Calculations on the reaction C6H6N* + H2O → aniline + OH* at a full inhibitor layer of aniline (bound by aniline + OH* → C6H6N* + H2O; 2.3 per nm²) on hydroxylated monoclinic ZrO2(-111) with 4.5 bridging OH nm⁻² (surface cell area 1.33 nm², p = 10 Pa) with transition-state theory on ωB97M-V//r²SCAN+rVV10 (remark: r2SCAN+rVV10 missed its lab check on layers' densities and losses) yield a log10(r_net / s⁻¹) per site at 150 °C, competing reactions neglected of -0.5, a log10(r_net / s⁻¹) per site at 250 °C, competing reactions neglected of 3.1, a log10(r_net / s⁻¹) per site at 350 °C, competing reactions neglected of 4.2 and a log10(r_net / s⁻¹) per site at 450 °C, competing reactions neglected of 4.2. With RPA@PBEsol//r²SCAN+rVV10, we obtain for atomic N adsorbed on θ-TaN(0001), with a full layer of NH in the places of the next N (1.12 adsorbates per nm²) (remark: not checked against measurements; an idealized termination; a bond of the surface opens) an adsorption energy (negative if bound) of -3.14 eV. With HSE, we obtain for In on Hf's site in monoclinic HfO2 (P21/c) (charge +1, spin 1, about C1 symmetry, nucleus: O with 2 Hf at 2.07 to 2.10 Å, 1 O at 2.32 Å and 1 In at 2.50 Å, 2.98 Å from the atom with the most spin) (remark: a lower, rearranged state exists) a principal component of A(¹⁷O) with the smallest absolute value of 22.2 MHz, a ¹⁷O principal hyperfine coupling constant (middle by magnitude) of 23.7 MHz, a principal component of A(¹⁷O) with the largest absolute value of -120 MHz and a core-polarization contribution to the ¹⁷O isotropic hyperfine coupling constant of 40.9 MHz. With LAK + Landauer transport, we obtain for O at the Σ5 (310)[001] symmetric tilt grain boundary of Cu (fcc) (interstitial solute, areal density 1.24 nm⁻²) (remark: the same calculation in r2SCAN missed its lab check on pure metals' clean boundaries) a solute-induced increase in specific grain boundary resistance of 0.155 fΩ m², a specific resistance (resistance × area) of 0.313 fΩ m², a R̄ of 26.3 % and an area-normalized Landauer conductance of 0.8414 ×10¹⁵ S/m². With HSE06 on r²SCAN geometries, we obtain for an O atom (neighbours Ga at 1.81 Å (which has 4 O), In at 2.17 Å (5 O), In at 2.21 Å (6 O); 3.6 Å from the defect) at an O vacancy holding one H (charge 0; as H on metal; the missing O was bonded to 2 In, 1 Ga and 1 Zn; nearest metals In at 1.9 Å, In at 2.1 Å, Zn at 2.2 Å, Ga at 3.3 Å and Ga at 3.4 Å) in amorphous InGaZnO4 (remark: not checked against measurements; a learned potential made the glass; it may ionize in a larger cell; this form is never the stable one in HSE06) a contact hyperfine parameter for O-17 of -63.2 MHz, a principal value of A(¹⁷O) with the smallest magnitude of -51.8 MHz, a ¹⁷O hyperfine principal value (intermediate in magnitude) of -51.9 MHz and a largest-magnitude ¹⁷O A-tensor principal component of -85.8 MHz. Calculations on the aqueous-phase reaction of F⁻ with SiH(OH)2-SiH3 (Si cluster model) that breaks the Si-Si bond (3 additional explicit water molecules, 1 M etchant, associative mechanism) with ωB97M-V/C-PCM//B3LYP-D4 (remark: this method missed its lab check) yield an effective activation Gibbs energy at 25 °C (maximum rise above the lowest preceding minimum, reactants included) of 31.4 kJ/mol and a log10(k_Eyring/s⁻¹) per bond at 25 °C with 1 mol/L etchant of 7.3. With transition-state theory on r²SCAN+rVV10, we obtain for a single Cu adatom on Ge-substituted Mo(110) (Ge in 1/4 of the top layer) (remark: not checked against measurements; the added element's arrangement is assumed) a surface-diffusion hop rate per path, lowest-barrier direction, 25 °C of 31000 s⁻¹, a surface-diffusion hop rate per path, lowest-barrier direction, 100 °C of 1.1e+06 s⁻¹, a surface-diffusion hop rate per path, lowest-barrier direction, 250 °C of 6.5e+07 s⁻¹ and a surface-diffusion hop rate per path, lowest-barrier direction, 400 °C of 6.2e+08 s⁻¹. With LAK on r²SCAN geometries, we obtain for an O atom (bonded to 2 In and 1 Ga at 1.84 to 2.20 Å) (the lower in coupling of 2 such) in amorphous In-Ga-O with In:Ga = 1:1 (defect-free, melt-quenched sample 2) (remark: such values missed their lab check; a learned potential made the glass) a nuclear quadrupole coupling constant C_Q of ¹⁷O of 4.50 MHz. With RPBE on rescaled rev-vdW-DF2 geometries, we obtain for S substituting for one Ru atom 3.9 Å beneath the stepped Ru(10-15) surface (remark: the same calculation in rev-vdW-DF2 missed its lab check on pure metals) a reaction energy for substituting S for Ru, consuming H2S(g) and releasing H2(g) and Ru(s) of 2.26 eV. With B2GP-PLYP-D3(BJ)//ωB97X-D3(BJ), we obtain for gaseous SiF(OSiH3) (name: fluoro(siloxo)silicon) (remark: not checked against measurements) a vertical ionisation energy (VIE) of 10.20 eV, an adiabatic ionization energy of 9.37 eV, an adiabatic electron affinity (EA_a) of 0.19 eV and an anion VDE of 0.50 eV. With LDA on r²SCAN+rVV10 geometries, we obtain for a substrate-free (-201) film of beta-Ga2O3 (C2/m) made up of 4 cationic layers (pristine surface, indexed using lattice parameters 12.2, 3.0 and 5.8 Å) (remark: not checked against measurements; the film left that phase as it relaxed, and what it became depends on the search) a surface excess energy per unit area relative to the parent crystal, averaged over both sides of 1.088 J/m², an energy relative to the bulk β (C2/m) phase of 380.6 meV per cation and a vacuum-level difference ΔE_vac between the two sides (absolute value) of 0.00 eV. Calculations on MoO2Cl2 adsorbed on a full inhibitor layer of hexamethyldisilazane (bound by SiMe3(NHSiMe3) + H* → SiC3H9* + SiC3H11N; 2.7 per nm²) on amorphous Al2O3 with 7.2 OH/nm² (surface cell area 1.11 nm², p = 10 Pa) with transition-state theory on r²SCAN+rVV10 (remark: not checked against measurements; one patch of a glass that a learned potential made; the slab has a lower form; with estimated vibrations) yield a log10(θ) at adsorption-desorption equilibrium for the intact molecule, 400 °C, reactions ignored of -9.7. Calculations on (ethylcyclopentadienyl)(pyrrolyl)ruthenium adsorbed on a full inhibitor layer of acetylacetone (enol) (bound by Hacac + NH2* → C5H7O2* + NH3; 3.4 per nm²) on amorphous Si3N4 surface with 4.3 NH2 nm⁻² and 4.3 NH nm⁻² (1.16 nm² supercell) with optB88-vdW//r²SCAN+rVV10 (remark: not checked against measurements; one patch of a glass that a learned potential made; the slab has a lower form) yield an adsorption energy of the intact molecule, negative when bound of -0.90 eV. With r²SCAN ΔSCF on r²SCAN+rVV10 geometries, we obtain for a Hf atom (in C12H33HfN4; bonded to 4 N, and to O of the surface) of reacted Hf(NEtMe)4 (turned into C12H33HfN4 (with H from the slab, on O)) on Si(100)-(2×1):H,OH with one of each on every dimer and all OH along the same edge of the row (adsorbate coverage of 0.42 per nm²) (remark: its lab check passed, but had no case like this; its calibration, in a metal, may not carry over; other products may be lower; less sure, as electrons probably drifted into a level that the hole pulls down; less sure for a transition metal in a compound) a Hf 4f7/2 core-electron binding energy (CEBE) from the adsorbate-free substrate's vacuum level on a scale anchored to one measured line of 20.05 eV. With optB88-vdW//rev-vdW-DF2, we obtain for the (10-10) facet of Pd2Si (#189) (outer planes as cut: Si/Pd/Pd2Si/Pd at depths of 0.0/0.4/1.9/3.4 Å) (remark: not checked against measurements) a surface energy (at mid-range chemical potentials) of 1.8 J/m². With GGA-PBEsol, we obtain for H on O's site in a stack of monoclinic HfO2(010) between W(110) electrodes (1.5 angstrom from the electrode's outer atomic plane at interface no. 1, bonding partners 1 Hf and 2 W, 9.4×10¹³ per square centimetre) (remark: one site in one model; includes another atom's leaving its site) an electron transfer to the electrode from the defect (QTAIM/Bader), number of electrons of 0.44 and a hydrogen Bader charge of -0.52 e. With r²SCAN, we obtain for a pair made of a substitutional P impurity at the N site and a substitutional Ge impurity at the Ga site (P_N–Ge_Ga) in GaN (charge +1, atom: Ge with 3 N at 1.88 Å and 1 P at 2.18 Å, part of the defect) a net Bader charge on Ge in the ground state of 1.73 e. With PBEsol ΔSCF on r²SCAN+rVV10 geometries, we obtain for a C atom (in C7H9O2Si; bonded to H and 2 C; one of 5 alike) of the adsorbed product of the step O-SiPh(OMe)2* + H2O → O-SiPh(OH)(OMe)* + MeOH (earlier: SiPh(OMe)3 binds at O-H and loses OMe as MeOH) on α-cristobalite SiO2(101) with 4.9 single silanols per nm² (coverage 0.61 per nm²) (remark: its lab check passed, but had no case like this; the product may have lower forms) a C 1s core-electron binding energy (CEBE) from the adsorbate-free substrate's vacuum level on a scale anchored to one measured line of 290.27 eV. With GGA-PBEsol, we obtain for vacancy-assisted diffusion of substitutional Si on Rh sites in Rh (path: the lowest for long-range travel) a migration barrier E_m of 1.31 eV. With PBE0-D3(BJ), we obtain for the gas-phase reaction Mn(thd)2 → Mn(thd) + thd (thd: 2,2,6,6-tetramethyl-3,5-heptanedionato) a Mn-O bond length to the leaving ligand in the reactant of 2.015 Å, a total Wiberg-Mayer bond index to the leaving ligand of 0.56, a net Bader charge on the leaving group in the reactant of -0.77 e and a bond snapping energy (electronic, unrelaxed fragments) of 496 kJ/mol. With DD-RSH-CAM, we obtain for a substitutional Ti impurity at the Zn site (Ti_Zn) in ZnTe (remark: this method missed its lab check on levels) a ZPL of the conduction-band-to-defect transition (initial charge state +1) of 2.12 eV, a relaxation energy E_rel (electron capture, initial charge +1) of 0.21 eV, an average vibrational quantum for electron capture by a centre of charge +1 of 21 meV, a S (Huang–Rhys, lower bound) for e⁻ capture at q = +1 of 10.0, a classical electron capture barrier ΔE_b (initial charge +1) of 4.27 eV and an E_em (radiative e⁻ capture, initial charge +1) of 1.90 eV. Calculations on In-substituted wurtzite AlN (8.33% cation-site substitution) (fully relaxed, single Al44In4N48 SQS) with GGA-PBEsol (remark: the same calculation in r2SCAN+rVV10 missed its lab check) yield a kt2 (electromechanical coupling) of 6.7 %. With r²SCAN+rVV10, we obtain for O-deficient orthorhombic Pca2_1 HfO2 with uncompensated vacancies on 1.56% of the O sites (monodomain (001) epilayer, biaxial strain ε_∥ = -2%, Hf32O63 cell, longest lattice axis as 1, direction of P from the fluorite parent as 3) a piezoelectric tensor component e33 at fixed internal coordinates of 0.67 C m⁻², an e33^int of -1.63 C m⁻² and a C33 at fixed internal atomic coordinates of 465 GPa. With optB88-vdW//rev-vdW-DF2, we obtain for bond scission in SiIN(C(CH3)(NCH(CH3)2))(CH(CH3)2)* giving iPr-amd* + SiI* on CoSi(100) with mixed Co/Si termination (iPr-amd: N,N'-diisopropylacetamidinate) (remark: not checked against measurements) a Δ_rE for separately adsorbed species of -0.52 eV. With scalar-relativistic Hartree-Fock, we obtain for the Si + Xe system (two neutral atoms in free space) (most stable electronic state found, E = 0 for the dissociated atoms) (remark: not checked against measurements) a potential energy of interaction with the atoms 0.6 Å apart of 850.3 eV, a potential energy of interaction with the atoms 0.7 Å apart of 521.5 eV, a potential energy of interaction with the atoms 0.8 Å apart of 327.8 eV, a potential energy of interaction with the atoms 0.9 Å apart of 216.1 eV, a potential energy of interaction with the atoms 1 Å apart of 148.8 eV and a potential energy of interaction with the atoms 1.1 Å apart of 105.4 eV. Calculations on a substitutional Pd impurity at the Si site (Pd_Si) in zinc-blende SiGe (#216) (ordered compound, not a random alloy, M_tot(q = +1) = 1 μB, M_tot(q = 0) = 0 μB) with HISS (remark: the same atoms are lower as another defect; the spin is unsure; this method missed its lab check) yield a charge-state transition level (+/0) referenced to the VBM of 0.35 eV and a charge-state transition level (+/0) under the CBM of 1.00 eV. Calculations on an O atom (bonded to 2 In, 1 Ga and 1 Zn; to 1 In, 1 Ga and 1 Zn without the defect; 3.45 Å from the defect) at interstitial H (charge +1; as a hydroxyl; nearest metals Ga at 2.4 Å, Zn at 2.5 Å, Ga at 2.5 Å, Ga at 2.8 Å and In at 2.9 Å) in amorphous oxide with a metal composition of In:Ga:Zn = 2:2:1 with LAK on r²SCAN geometries (remark: such values missed their lab check; a learned potential made the glass; includes a lasting rearrangement of the glass) yield a nuclear quadrupole coupling constant C_Q of ¹⁷O of -1.56 MHz. Calculations on the H adatom on CH3-precovered, Al-terminated RuAl(100) (7.4 CH3 per nm²) (surface cell area 1.07 nm²) with optB88-vdW//rev-vdW-DF2 (remark: the same calculation in rev-vdW-DF2 missed its lab check on clean surfaces) yield a ΔE_f (vs. H2(g)) of -0.32 eV and a ΔΔE_ads vs. clean surface (positive = weaker binding) of -0.08 eV. Calculations on a Ga atom (neighbours O at 1.82, 1.86, 1.89, 2.02 and 2.14 Å; nearest metal Zn at 3.01 Å) in amorphous In-Ga-Zn oxide (In:Ga:Zn = 1:2:1) (defect-free, quenched sample 3) with LAK ΔSCF on r²SCAN geometries (remark: not checked against measurements; a learned potential made the glass) yield a Ga 2p core-level shift (CLS) from the mean Ga binding energy in the pristine film of 0.35 eV. With GGA-PBEsol, we obtain for the Σ3 (111)[1-10] symmetric tilt grain boundary in bcc W (0 K tensile test along the boundary normal without Poisson contraction, 30-site bicrystal, smallest width 4.5 Å, boundary separation 14 Å, cutoff energy 450 eV, strain referenced to the pristine bicrystal length, tensile positive) a normal stress at 18% strain of 43.3 GPa, a normal stress at 21% strain of 45.9 GPa, a normal stress at 22.5% strain of 46.8 GPa and a normal stress at 23.25% strain of 47.1 GPa. With DFT-LDA, we obtain for SrTiO3 in its perovskite form ((001) film, -2% epitaxial strain, I4cm structure, pseudocubic cell with a ≤ b) (remark: not checked against measurements; omits the quantum motion that keeps real SrTiO3 non-polar) a mean polar displacement Δ_Ti along a of 0.000 Å, an avg. Ti polar shift ∥ b of 0.000 Å and a mean polar off-centring of titanium along the c axis of 0.079 Å. Calculations on Ca and Zr co-doped wurtzite AlN (8.33% and 8.33% of cation sites, respectively) (no applied stress, one quasirandom Al40Ca4Zr4N48 supercell, lowest-energy route found for polarity inversion of 48 f.u., path unconstrained) with r²SCAN+rVV10 (remark: not checked against measurements) yield a polarization reversal barrier of 71.4 meV per formula unit.